First-principles data

reaction Rh(CH$_{2}$CHCH$_{2}$)(CO)$_{2}$* → Rh(CH$_{2}$CHCH)(CO)$_{2}$* + H* on Si-terminated MnP-type RhSi(011) (axes b < a < c) precovered with 20.2 Rh per nm², 1.58 nm² cell | optB88-vdW//rev-vdW-DF2 (remark: the same calculation in rev-vdW-DF2 missed its lab check on clean surfaces' barriers; an adsorbed state may be short-lived; it may split as it lands; the barrier may be too high, as the path starts above the reactants' lowest state) | activation barrier from the adsorbed reactant: 0.99 eV
β-trisilicon tetranitride, Ir$_{\mathrm{i}}$, charge +2, spin 1/2, about Ci symmetry, nucleus: Si with 4 N at 1.70 to 1.78 Å, 2.84 Å from the atom with the most spin, mean of 2 alike | PBEsol on HSE06 geometries (remark: the isotropic part lacks core polarization) | isotropic ²⁹Si hyperfine coupling a: 2.95 MHz | axial ²⁹Si hyperfine coupling b (A∥ = a + 2b): -0.57 MHz
process that consumes MoBr$_{4}$(g) and 3 SiH$_{3}$Cl(g) to deposit MoSi$_{2}$(s) and evolve SiBr$_{4}$(g), 3 H$_{2}$(g) and 3 HCl(g) | ωB97M-V with measured sublimation enthalpies and rev-vdW-DF2's formation energy of the solid (remark: this method missed its lab check) | reaction enthalpy at 298 K: -2.71 eV
Al2O3 on Ga-terminated GaAs(001), Ga atom (bonded to 1 O at 1.86 Å, 1 Cl at 2.22 Å and 2 As at 2.41 to 2.42 Å; bonded to the added Cl; 0.8 Å into the GaAs from the interface) at a Ga dangling bond (backed by two As and one O) with added Cl (charge 0; 0.2 Å into the GaAs from the interface) in a stack | HSE (remark: one small model of the interface) | intrinsic-atomic-orbital (IAO) charge of Ga (ground state): 0.51 e